Formula	Space group	Theory	Remark	Result
Cd2Sb2O7	Imma	DFT-r2SCAN	without LO-TO splitting	highest phonon wavenumber at q = 0 (without LO–TO splitting) 872 cm^-1
Tb(HCO2)3	R3m	DFT-r2SCAN	-	Kurtz–Perry effective second-harmonic generation coefficient d_KP 1.50 pm/V; maximum SHG coefficient d for parallel pump and harmonic polarizations 2.14 pm/V; Miller's rule coefficient Δ 0.198 pm/V